DFT results

With optB86b-vdW on r2SCAN geometries, we obtain for vacancy-mediated migration of silver in TiSi (titanium monosilicide) (space group Pnma) (on the Si site, paired with a V_Si, axes b < c < a) (remark: the same calculation in r2SCAN missed its lab check; an upper bound) an activation energy of diffusion at a fixed vacancy concentration of 2.80 eV.
Calculations on vacancy-mediated migration of silver in PtAl₂ (platinum dialuminide) (space group Fm-3m) (on the Al sublattice, in a pair with one Al vacancy) with RPBE on r2SCAN geometries (remark: the same calculation in r2SCAN missed its lab check) yield an activation energy of diffusion at a fixed vacancy concentration of 0.83 eV.